EtSH adsorbed on bare β-Si3N4(0001), coverage 0.67 per nm², reacted: split into C2H5S (on N and Si) and H (on Si), 1 S-H bond opened by r²SCAN+rVV10 (remark: not checked against measurements; the surface is metastable, as it has a lower form; other products may be lower) -> E_ads for reactive adsorption from the gas phase (negative if exothermic) -3.31 eV
tetragonal (P42/nmc) ZrO2 with Sn on 6.25% of the cation sites, stress-free, one quasi-random Zr30Sn2O64 cell by r2SCAN (remark: not checked against measurements) -> average high-frequency dielectric constant ε_∞ 5.03